DFT results

crystal; symmetry; functional; remark; result
BiMgRb; P4/nmm; SevenNet-0 (machine-learned potential); -; "elastic tensor component C44 9.09 GPa; Poisson's ratio (Voigt–Reuss–Hill average) 0.269; longitudinal acoustic velocity (polycrystalline average) 2.615 km/s; polycrystalline transverse sound velocity 1.471 km/s; θ_D^el 145.4 K"
MoSn5; I4/mcm; PET-OMat-S (machine-learned potential); -; "elastic tensor component C44 28.74 GPa; Poisson's ratio (Voigt–Reuss–Hill average) 0.283; longitudinal acoustic velocity (polycrystalline average) 3.987 km/s; polycrystalline transverse sound velocity 2.194 km/s; θ_D^el 250.9 K"
Ga2Se2Te; I41md; SG4; -; "elastic tensor component C44 17.53 GPa; Poisson's ratio (Voigt–Reuss–Hill average) 0.209; longitudinal acoustic velocity (polycrystalline average) 2.946 km/s; polycrystalline transverse sound velocity 1.787 km/s; θ_D^el 193.7 K"
AuP4Sn5; I4/mmm; PET-MAD-S 1.6 (machine-learned potential); -; "elastic tensor component C44 22.96 GPa; Poisson's ratio (Voigt–Reuss–Hill average) 0.309; longitudinal acoustic velocity (polycrystalline average) 4.106 km/s; polycrystalline transverse sound velocity 2.157 km/s; θ_D^el 257.1 K"
CaPtSn; P-62m; PET-OMat-S (machine-learned potential); -; "elastic tensor component C44 41.23 GPa; Poisson's ratio (Voigt–Reuss–Hill average) 0.332; longitudinal acoustic velocity (polycrystalline average) 3.672 km/s; polycrystalline transverse sound velocity 1.840 km/s; θ_D^el 217.2 K"
HfTiCu; P4/mmm; PET-MAD-S 1.6 (machine-learned potential); -; "elastic tensor component C44 85.92 GPa; Poisson's ratio (Voigt–Reuss–Hill average) 0.291; longitudinal acoustic velocity (polycrystalline average) 4.434 km/s; polycrystalline transverse sound velocity 2.406 km/s; θ_D^el 311.7 K"
Cs2AlHF4; P4/mmm; HSE06; -; "elastic tensor component C44 15.95 GPa; enthalpy of mixing ΔH_mix from the P4/mmm end members Cs2AlF5 and Cs2AlH5 25.00 meV per atom; Poisson's ratio (Voigt–Reuss–Hill average) 0.254; longitudinal acoustic velocity (polycrystalline average) 3.429 km/s; polycrystalline transverse sound velocity 1.968 km/s; θ_D^el 235.8 K"
BaNiP2V; I-4m2; MACE-MPA-0 (machine-learned potential); -; "elastic tensor component C44 42.33 GPa; Poisson's ratio (Voigt–Reuss–Hill average) 0.264; longitudinal acoustic velocity (polycrystalline average) 5.038 km/s; polycrystalline transverse sound velocity 2.853 km/s; θ_D^el 350.1 K"
Fe4Co4Ni5; I4/m; PET-OMat-S (machine-learned potential); -; "elastic tensor component C44 117.6 GPa; Poisson's ratio (Voigt–Reuss–Hill average) 0.314; longitudinal acoustic velocity (polycrystalline average) 5.769 km/s; polycrystalline transverse sound velocity 3.005 km/s; θ_D^el 448.7 K"
ordered HgSe0.2Te0.8; I-4; Stillinger-Weber (force field); -; "elastic tensor component C44 18.39 GPa; maximum zone-centre vibrational frequency of the computational cell 199.6 cm⁻¹; Poisson's ratio (Voigt–Reuss–Hill average) 0.346; longitudinal acoustic velocity (polycrystalline average) 2.809 km/s; polycrystalline transverse sound velocity 1.363 km/s; θ_D^el 142.9 K"
NbSbTi; I4mm; PET-MAD-S 1.6 (machine-learned potential); -; "elastic tensor component C44 62.90 GPa; Poisson's ratio (Voigt–Reuss–Hill average) 0.273; longitudinal acoustic velocity (polycrystalline average) 5.470 km/s; polycrystalline transverse sound velocity 3.056 km/s; θ_D^el 383.0 K"
BaLa4; I4/mmm; PET-OMat-S (machine-learned potential); -; "elastic tensor component C44 13.36 GPa; Poisson's ratio (Voigt–Reuss–Hill average) 0.252; longitudinal acoustic velocity (polycrystalline average) 2.386 km/s; polycrystalline transverse sound velocity 1.374 km/s; θ_D^el 132.2 K"
HfIrSn; F-43m; PBEsol; -; "elastic tensor component C44 42.89 GPa; Poisson's ratio (Voigt–Reuss–Hill average) 0.364; longitudinal acoustic velocity (polycrystalline average) 4.132 km/s; polycrystalline transverse sound velocity 1.910 km/s; θ_D^el 232.8 K"
AlPt2SiZn4; P-6m2; PET-OMAD-S (machine-learned potential); -; "elastic tensor component C44 30.38 GPa; Poisson's ratio (Voigt–Reuss–Hill average) 0.343; longitudinal acoustic velocity (polycrystalline average) 4.474 km/s; polycrystalline transverse sound velocity 2.187 km/s; θ_D^el 296.0 K"
Bi2MnSc3Zr3; P-62m; MACE-MPA-0 (machine-learned potential); -; "elastic tensor component C44 44.28 GPa; maximum zone-centre vibrational frequency of the computational cell 201.5 cm⁻¹; Poisson's ratio (Voigt–Reuss–Hill average) 0.256; longitudinal acoustic velocity (polycrystalline average) 3.999 km/s; polycrystalline transverse sound velocity 2.291 km/s; θ_D^el 266.1 K"
C2GeTi4Zn; P-6m2; PET-MAD-S 1.6 (machine-learned potential); -; "elastic tensor component C44 78.56 GPa; Poisson's ratio (Voigt–Reuss–Hill average) 0.250; longitudinal acoustic velocity (polycrystalline average) 6.759 km/s; polycrystalline transverse sound velocity 3.901 km/s; θ_D^el 543.1 K"
ClHLi2; R-3m; PET-OMat-S+D3(BJ) (machine-learned potential); -; "elastic tensor component C44 24.33 GPa; Poisson's ratio (Voigt–Reuss–Hill average) 0.226; longitudinal acoustic velocity (polycrystalline average) 6.298 km/s; polycrystalline transverse sound velocity 3.749 km/s; θ_D^el 535.7 K"
Al3IrTa2; P63/mmc; PET-OMat-S (machine-learned potential); -; "elastic tensor component C44 101.7 GPa; Poisson's ratio (Voigt–Reuss–Hill average) 0.276; longitudinal acoustic velocity (polycrystalline average) 5.122 km/s; polycrystalline transverse sound velocity 2.851 km/s; θ_D^el 379.2 K"
Al6TaV; P4/mmm; PET-OMAD-S (machine-learned potential); -; "elastic tensor component C44 93.86 GPa; Poisson's ratio (Voigt–Reuss–Hill average) 0.213"
InSc4Se8Tl3; R-3m; MACE-MPA-0 (machine-learned potential); -; "elastic tensor component C44 24.67 GPa; maximum zone-centre vibrational frequency of the computational cell 242.8 cm⁻¹; enthalpy of mixing ΔH_mix from the R-3m end members ScInSe2 and ScTlSe2 2.007 meV per atom; Poisson's ratio (Voigt–Reuss–Hill average) 0.237; longitudinal acoustic velocity (polycrystalline average) 3.422 km/s; polycrystalline transverse sound velocity 2.010 km/s"
2H-WTe2; P63/mmc; rVV10; -; "elastic tensor component C44 17.28 GPa; Poisson's ratio (Voigt–Reuss–Hill average) 0.213"
C3Ga2N3V8; P-3m1; PET-MAD-S 1.6 (machine-learned potential); -; "elastic tensor component C44 146.3 GPa; Poisson's ratio (Voigt–Reuss–Hill average) 0.232"
BeCl6GeK2; R3; PBEsol; -; "elastic tensor component C44 3.95 GPa; Poisson's ratio (Voigt–Reuss–Hill average) 0.327; longitudinal acoustic velocity (polycrystalline average) 2.413 km/s; polycrystalline transverse sound velocity 1.222 km/s; θ_D^el 132.2 K"
Al4Ge2NiY; R-3m; SevenNet-0 (machine-learned potential); -; "elastic tensor component C44 26.72 GPa; Poisson's ratio (Voigt–Reuss–Hill average) 0.365; longitudinal acoustic velocity (polycrystalline average) 5.196 km/s; polycrystalline transverse sound velocity 2.397 km/s; θ_D^el 302.6 K"
LiO; P-6m2; MACE-MPA-0+D3(BJ) (machine-learned potential); -; "elastic tensor component C44 12.16 GPa; Poisson's ratio (Voigt–Reuss–Hill average) 0.279"
HfNbSnTi; P4mm; PET-OMat-S (machine-learned potential); -; "elastic tensor component C44 65.95 GPa; Poisson's ratio (Voigt–Reuss–Hill average) 0.324; longitudinal acoustic velocity (polycrystalline average) 4.430 km/s; polycrystalline transverse sound velocity 2.262 km/s; θ_D^el 279.2 K"
Ba3O2Sn2Sr3; R-3m; MACE-MPA-0 (machine-learned potential); -; "elastic tensor component C44 29.75 GPa; Poisson's ratio (Voigt–Reuss–Hill average) 0.221; longitudinal acoustic velocity (polycrystalline average) 4.086 km/s; polycrystalline transverse sound velocity 2.446 km/s; θ_D^el 258.3 K"
Al4Ge2NiSc2; I4/mmm; PET-OMat-S (machine-learned potential); -; "elastic tensor component C44 44.84 GPa; Poisson's ratio (Voigt–Reuss–Hill average) 0.259; longitudinal acoustic velocity (polycrystalline average) 6.094 km/s; polycrystalline transverse sound velocity 3.478 km/s; θ_D^el 445.8 K"
Ag4Cu4Pt; I4/mmm; EAM (force field); -; "elastic tensor component C44 63.45 GPa; maximum zone-centre vibrational frequency of the computational cell 193.4 cm⁻¹; Poisson's ratio (Voigt–Reuss–Hill average) 0.360; longitudinal acoustic velocity (polycrystalline average) 3.988 km/s; polycrystalline transverse sound velocity 1.867 km/s; θ_D^el 255.6 K"
MnAl6Si2; P-62m; SevenNet-0 (machine-learned potential); -; "elastic tensor component C44 17.13 GPa; Poisson's ratio (Voigt–Reuss–Hill average) 0.405; longitudinal acoustic velocity (polycrystalline average) 5.362 km/s; polycrystalline transverse sound velocity 2.147 km/s; θ_D^el 290.5 K"
CN2Zr6; P-31m; MACE-MPA-0 (machine-learned potential); doubtful: the cell is unstable against strain in DFT; "elastic tensor component C44 45.06 GPa; Poisson's ratio (Voigt–Reuss–Hill average) 0.284; longitudinal acoustic velocity (polycrystalline average) 5.811 km/s; polycrystalline transverse sound velocity 3.192 km/s; θ_D^el 414.9 K"
NiAgCu2; R-3m; EAM (force field); -; "elastic tensor component C44 27.22 GPa; Poisson's ratio (Voigt–Reuss–Hill average) 0.382; longitudinal acoustic velocity (polycrystalline average) 4.107 km/s; polycrystalline transverse sound velocity 1.793 km/s; θ_D^el 254.1 K"